DFT results

With ωB97M-V/SMD//B3LYP-D4, we obtain for water attack on cluster-modeled ScN (Sc(OH)2(H2O)-NHSc(OH)2(H2O)) with Sc-N bond rupture in aqueous solution (model with 3 extra explicit waters, bond hydrolysis in pure water) (remark: this method missed its lab check; the metal has fewer neighbors than in many solids, so may react far more easily than its film; the metal may hold too few waters; ωB97M-V's barriers on metals are below measured ones; forms with a further bridge, which can be much lower, were left out) an electronic part (gas phase) of the Gibbs activation barrier at 25 °C of 16.4 kJ/mol, an implicit solvation contribution to the free energy barrier at 25 °C of 34.3 kJ/mol, a zero-point correction to the Gibbs free energy barrier at 25 °C of -0.2 kJ/mol, a thermal enthalpy contribution to the Gibbs free energy of activation at 25 °C of -6.3 kJ/mol and an entropic contribution (−TΔS‡) to the Gibbs free energy of activation at 25 °C of 12.8 kJ/mol.